SiO₂(101) (α-cristobalite, 4.9 single silanols/nm²), band of the Si-O stretch of O bonded to Ru and Si (one mode per cell) at the reacting site after the step O-H* + RuCp2 → O-Ru(C5H5)* + CpH, in-plane cell area of 1.6 nm² | r2SCAN+rVV10 (remark: such values missed their lab check in r2SCAN+rVV10; the product may have lower forms) | ν̃_harm 1016 1/cm | harmonic frequency of the deuterated isotopologue (D replacing H) 1014 1/cm